{"formula": "Ta2Mo3", "sg": "#123", "xc": "DFT-r2SCAN", "mean Bader charge (Ta) [e]": 0.57, "mean Bader charge (Mo) [e]": -0.38}
{"formula": "C24H10Cr2F4O10P2", "sg": "P-1", "xc": "r2SCAN+rVV10", "mean Bader charge (Cr) [e]": 1.19, "mean Bader charge (H) [e]": 0.07, "mean Bader charge (C) [e]": 0.36, "mean Bader charge (P) [e]": 1.45, "mean Bader charge (O) [e]": -1.20, "mean Bader charge (F) [e]": -0.67}
{"formula": "Sc3Co8Sn", "sg": "#156", "xc": "DFT-r2SCAN", "mean Bader charge (Sc) [e]": 1.49, "mean Bader charge (Co) [e]": -0.54, "mean Bader charge (Sn) [e]": -0.14}
{"formula": "BaSi2O2N2", "sg": "#36", "xc": "DFT-r2SCAN", "mean Bader charge (Ba) [e]": 1.62, "mean Bader charge (Si) [e]": 3.23, "mean Bader charge (O) [e]": -1.62, "mean Bader charge (N) [e]": -2.41}